Calculated properties

PET-OMat-S (machine-learned potential) run on MnFe2 in P-3m1, (0001) surface, 9.5 Å film finished: surface energy = 2.76 J/m2
DFT-PBEsol run on trigonal Te in P3121, (0001) surface, 15.9 Å film finished: surface energy = 0.48 J/m2
MACE-MPA-0 (machine-learned potential) run on HfRuTiN3 in Imm2, (010) surface, 4.1 Å film finished: surface energy = 1.02 J/m2
DFT-PBEsol run on FeNiB(110) slab in Fmmm, slab thickness = 5.3 Å finished: surface energy = 2.77 J/m2
SevenNet-0 (machine-learned potential) run on brookite TiO2(010) slab in Pbca, slab thickness = 4.6 Å finished: surface energy = 0.54 J/m2; vs observed: TiO2 (brookite, Pbca): mean surface energy 1 J/m² (calorimetry)
DFT-PBE run on CuPt-ordered InGaSb2(11-20) slab in R3m, slab thickness = 9.1 Å finished: surface energy = 0.36 J/m2
DFT-PBEsol run on rutile GeO2(100) slab in P42/mnm, slab thickness = 11.1 Å finished: surface energy = 1.07 J/m2
DFT (LDA) run on L11 PtCu in R-3m, (11-20) surface, 9.6 Å film (remark: doubtful: it includes the strain energy of another functional's geometry) finished: surface energy = 2.65 J/m2
PET-OMAD-S (machine-learned potential) run on alpha-CV2(010) slab, slab thickness = 5.7 Å finished: surface energy = 3.48 J/m2
DFT-PBEsol run on CdZnS2(11-20) slab in P3m1, slab thickness = 7.9 Å finished: surface energy = 0.36 J/m2
PET-OMat-S (machine-learned potential) run on OsCoSb4(110) slab in P2/m, slab thickness = 8.5 Å finished: surface energy = 0.81 J/m2
DFT-PBE run on InGaTe2(11-20) slab in R-3m, slab thickness = 8.4 Å (remark: doubtful: it includes the strain energy of another functional's geometry) finished: surface energy = 0.10 J/m2
DFT-PBE run on orthorhombic NiGe(001) slab, slab thickness = 8.6 Å (remark: doubtful: it includes the strain energy of another functional's geometry) finished: surface energy = 1.40 J/m2
DFT-PBE run on TaNbN2(11-20) slab in P-6m2, slab thickness = 7.4 Å finished: surface energy = 2.50 J/m2
DFT-PBEsol run on Ta2Mo2AsP3(010) slab in Cm, slab thickness = 5.0 Å finished: surface energy = 2.74 J/m2
MACE-MPA-0 (machine-learned potential) run on half-Heusler LiInSn(110) slab, slab thickness = 4.7 Å finished: surface energy = 0.43 J/m2
PET-OMAD-S (machine-learned potential) run on NiO(110) slab in Fm-3m, slab thickness = 7.2 Å finished: surface energy = 1.03 J/m2
DFT (LDA) run on MgO(001) slab in Fm-3m, slab thickness = 8.5 Å finished: surface energy = 1.17 J/m2; vs observed: surface energy 1.2 J/m² ((001) face, extrapolated to 0 K, cleavage or contact angle)
PBE+D3 run on AgP2 in P21/c, (001) surface, 14.5 Å film (remark: doubtful: it includes the strain energy of another functional's geometry) finished: surface energy = 1.21 J/m2
SevenNet-0 (machine-learned potential) run on karrooite (MgTi2O5) in Cmcm, (001) surface, 5.1 Å film finished: surface energy = 1.06 J/m2
MACE-MPA-0 (machine-learned potential) run on 2H-BaMnO3(11-20) slab in P63/mmc, slab thickness = 5.8 Å (remark: not the ground state) finished: surface energy = 0.85 J/m2
DFT-PBEsol run on rutile WO2 in P42/mnm, (001) surface, 8.0 Å film finished: surface energy = 1.88 J/m2
rVV10 run on beta-Si3N4(0001) slab in P63/m, slab thickness = 7.3 Å (remark: doubtful: it includes the strain energy of another functional's geometry) finished: surface energy = 2.92 J/m2; vs observed: Si3N4 (phase not stated): mean surface energy 1.8 J/m² (clean powder surface)
DFT-PBEsol run on KNaLi2Te2(110) slab in Pmma, slab thickness = 7.0 Å finished: surface energy = 0.38 J/m2
DFT-r2SCAN run on L12-ordered Fe3Pt(111) slab, slab thickness = 4.2 Å (remark: doubtful: it includes the strain energy of another functional's geometry) finished: surface energy = 1.96 J/m2
DFT-PBEsol run on Sr2ZrTiO6(100) slab in I4/m, slab thickness = 8.4 Å finished: surface energy = 1.13 J/m2
DFT-PBEsol run on NiAs-type CrSb(10-10) slab in P63/mmc, slab thickness = 13.9 Å (remark: doubtful: it includes the strain energy of another functional's geometry) finished: surface energy = 1.16 J/m2
optB88-vdW run on ZrPtSn(110) slab in F-43m, slab thickness = 13.6 Å (remark: doubtful: it includes the strain energy of another functional's geometry) finished: surface energy = 1.91 J/m2
PET-OMAD-S (machine-learned potential) run on LiMoC2(11-20) slab in R-3m, slab thickness = 9.2 Å finished: surface energy = 1.35 J/m2
DFT-PBE run on MgAg(10-10) slab in R-3m, slab thickness = 3.4 Å (remark: doubtful: it includes the strain energy of another functional's geometry) finished: surface energy = 0.92 J/m2
DFT-r2SCAN run on SrB6 in Pm-3m, (110) surface, 11.9 Å film finished: surface energy = 3.04 J/m2
MACE-MPA-0 (machine-learned potential) run on LaFeSi in P4/nmm, (100) surface, 6.1 Å film finished: surface energy = 1.09 J/m2